DFT results

According to r²SCAN, near-interfacial V_O in an amorphous Al2O3/InGaZn4O7 bilayer, both layers amorphous (3.0 Å from interface 2 in a-Al2O3, coordinated by 3 Al) (remark: one site in one model; shallow levels aren't counted; includes a wider rearrangement of the stack; a lower structure may be missing) has a most stable charge state over the full EF range of the a-InGaZn4O7 bandgap of 2 e.
At the HISS level, O vacancy with 2 added F atoms near the amorphous HfO2/amorphous InGaZn4O7 interface (0.6 Å from interface 1 on the amorphous InGaZn4O7 side) (remark: one site in one model; shallow levels aren't counted) shows a most stable charge state over the full EF range of the a-InGaZn4O7 bandgap of 0.00 e.